When the (10-10) surface of TiNb2Ru3 (P-3m1) (3.8 Å film) is calculated with r²SCAN+SOC (remark: doubtful), the density of states within about 0.2 eV of the Fermi level is 0.845 states/eV per atom.
When the (100) surface plane of Sc$_{2}$HfP$_{2}$ (P4/mbm) (slab thickness = 13.8 Å) is calculated with PBEsol, the density of states within about 0.2 eV of the Fermi level is 0.886 states/eV per atom.
We ran TASK on the (101) surface of WGe2 (I4/mmm) (9.2 Å film) and found that its density of states within about 0.2 eV of the Fermi level is 0.361 states/eV per atom.
We ran HSE12s on the (11$\bar{2}$0) surface plane of Hf$_{4}$C$_{2}$AsTe (P$\bar{6}$m2) (slab thickness = 8.6 Å) and found that its density of states within about 0.2 eV of the Fermi level is 0.390 states/eV per atom.